| formula | case | functional | remark | result |
|---|---|---|---|---|
| short-circuited Au(001)/PbZr0.5Ti0.5O3(001)/Au(001) capacitor with a tetragonal P4mm film | 17 cation planes thick, ending in PbO, ordered alloy, fcc Au strained to fit the film, abrupt single-domain model, planes counted from the interface that the polarization points away from | r2SCAN+rVV10 | not checked against measurements | mean cation Bader charge q_Bader in cation plane 7 1.40 e; mean cation Bader charge q_Bader in cation plane 8 2.47 e; mean cation Bader charge q_Bader in cation plane 9 1.40 e; mean cation Bader charge q_Bader in cation plane 10 2.47 e; mean cation Bader charge q_Bader in cation plane 11 1.40 e; mean cation Bader charge q_Bader in cation plane 12 2.47 e |
| RuAl(110)/Pca2_1-Hf0.5Zr0.5O2(001)/RuAl(110) heterostructure under short-circuit boundary conditions | 8 cation planes thick, ordered alloy, CsCl-type RuAl strained to fit the film, abrupt single-domain model, polarization counted from cubic fluorite, with 1/2 O removed for each outermost cation at its top interface, polarized away from the top interface, planes counted from the interface that the polarization points away from | r2SCAN+rVV10 | not checked against measurements | mean cation Bader charge q_Bader in cation plane 7 2.66 e; mean cation Bader charge q_Bader in cation plane 8 2.34 e |
| TaN/Al0.86B0.14N/TaN stack in short circuit ((0001)-oriented wurtzite film, N-terminated (111) electrodes) | 8-cation-plane film, zigzag-chain ordered alloy, rock-salt TaN electrodes strained in-plane to match the film, single domain, plane 1 at the interface that P points away from | r2SCAN+rVV10 | not checked against measurements; an electrode reconstructed; an interface reacted | mean cation Bader charge q_Bader in cation plane 7 2.36 e; mean cation Bader charge q_Bader in cation plane 8 2.37 e |